Calculated properties

* NiO4V in C2/m, +1.5% [010] uniaxial strain: hybrid DFT (HSE06) (remark: doubtful) calculated bandgap 0.87 eV